First-principles data

| Compound | Space group | System | Functional | Remark | Result |
|---|---|---|---|---|---|
| β-Ga$_2$O$_3$ | C2/m | Cl–Ca complex (Cl$_\text{O}$–Ca$_\text{Ga}$), charge +2, spin 1, on the Ga site with 4 O at a mean 1.84 Å and the O site with 3 Ga at a mean 1.91 Å, about C1 symmetry, nucleus: Ga with 6 O at 1.88 to 2.07 Å, 3.89 Å from the atom with the most spin | HSE06 | - | ⁶⁹Ga quadrupolar coupling constant C$_Q$ -28.1 MHz; asymmetry of the EFG tensor 0.77; spin density integrated over the atom's Voronoi cell -0.011 electrons; s contribution to the site's PAW-sphere spin magnetisation -0.006 electrons; l = 1 component of the spin population in the atom's PAW sphere -0.009 electrons |
| wurtzite GaN | P63mc | Cd on Ga's site next to a vacancy of N, charge +1, spin 1/2, about Cs symmetry, nucleus: Ga with 3 N at 1.89 to 1.90 Å, 3.18 Å from the atom with the most spin, mean of 2 alike | r²SCAN on HSE06 geometries | this charge is never the stable one | ⁶⁹Ga quadrupolar coupling constant C$_Q$ 77.7 MHz; spin density integrated over the atom's Voronoi cell 0.141 electrons |